Simulation summary

Ta(110) with its terrace covered by 0.8 Br per nm², etch step *TaBr4 + *Br → TaBr5(g) (the Ta is an adatom, and takes Br from the terrace), 1.23 nm² surface cell by r2SCAN+rVV10 (remark: not checked against measurements; its electronic state is in doubt) => reaction energy, final state the adsorbed product in its most stable form found 0.74 eV, E_des (from the most stable adsorbed form found) 6.75 eV
AlN (aluminium nitride), complex of an yttrium-for-aluminum substitution and a zinc-for-aluminum substitution, charge +1, spin 1, about C1 symmetry, nucleus: Y with 5 N at 2.14 to 2.86 Å, part of the defect, 2.18 Å from the atom with the most spin by DD-PBE0 on HSE06 geometries (remark: the isotropic part lacks core polarization) => A_iso(⁸⁹Y) -11.3 MHz, ⁸⁹Y dipolar hyperfine coupling constant T (A∥ = A_iso + 2T) -5.57 MHz
BeTe [F-43m], cleavage on the (111) plane, cut between atomic planes 2.45 Å apart, with Be outermost on one side and Te on the other by r²SCAN => rigid decohesion energy at an opening of 0.15 Å 0.057 J/m^2, rigid decohesion energy at an opening of 0.3 Å 0.193 J/m^2, rigid decohesion energy at an opening of 0.45 Å 0.368 J/m^2, rigid decohesion energy at an opening of 0.6 Å 0.562 J/m^2, rigid decohesion energy at an opening of 0.66 Å 0.641 J/m^2, rigid decohesion energy at an opening of 0.8 Å 0.824 J/m^2
amorphous In-Ga oxide (In:Ga = 1:2), O atom (bonded to 2 In and 1 Ga; 3.06 Å from the defect) at an O vacancy (charge 0; the missing O was bonded to 3 Ga; nearest metals Ga at 1.6 Å, Ga at 1.7 Å, Ga at 2.3 Å, Ga at 2.9 Å and Ga at 3.1 Å) by r²SCAN (remark: not checked against measurements; a learned potential made the glass; with the core hole its sign may differ) => initial-state O 1s core-level shift (CLS) from the mean O binding energy in the defect-free film -0.15 eV, change in the atom's initial-state O 1s binding energy on introducing the defect -0.14 eV